DFT results

Crystal & Symmetry & Method & Result \\
\hline
Cu₄BiP₁₀ & #160 & DFT (r2SCAN) & resistivity × MFP, worst axis 66.9 ×10⁻¹⁶ Ω m² \\
Ba₂Sr₄As₃O₂ & #139 & r2SCAN+rVV10 & resistivity × MFP, worst axis 674 ×10⁻¹⁶ Ω m² \\
Sr2Pt2Zn & Immm & DFT (r2SCAN) & resistivity × MFP, worst axis 23.5 ×10⁻¹⁶ Ω m² \\
V₄WMo₅ & #123 & DFT (r2SCAN) & resistivity × MFP, worst axis 9.37 ×10⁻¹⁶ Ω m² \\
Sr2LuIrO6 & P21/c & DFT (r2SCAN) & resistivity × MFP, worst axis 41.9 ×10⁻¹⁶ Ω m²; transport spin polarization -100 % \\
Na₃Li₄Sn₂ & #164 & DFT (r2SCAN) & resistivity × MFP, worst axis 165 ×10⁻¹⁶ Ω m² \\
Fe₆GaSi & #123 & DFT (r2SCAN) & resistivity × MFP, worst axis 9.54 ×10⁻¹⁶ Ω m²; transport spin polarization 70 % \\
La5Mg2In & I4/mmm & DFT (r2SCAN) & resistivity × MFP, worst axis 23.9 ×10⁻¹⁶ Ω m² \\